Simulation summary

At the SevenNet-0 (machine-learned potential) level, FeSi-type RuGe (-1% uniaxial strain along [110]) (remark: without LO-TO splitting) shows a highest Γ-point phonon frequency of 224 cm^-1. At the r2SCAN+SOC level, MnAu4 (C2/m) (remark: not the ground state) shows a magnetization M of 0.00 μB per atom. Measurements on MnAu4 (Ni4Mo type, I4/m) find a saturation moment per atom of 0.83 μB (extrapolated to 0 K). According to GGA-PBEsol, Ra2ZnTeO6 (Fm-3m) has a lowest ω_opt(Γ) (< 0 if imaginary) of 100.5 cm^-1. According to r²SCAN, Mg3Mn3Se4Te2 (P3m1) (+3% biaxial strain in the (0001) plane, other dimensions held) (remark: not the ground state; without LO-TO splitting) has a highest Γ-point phonon frequency of 292 cm^-1.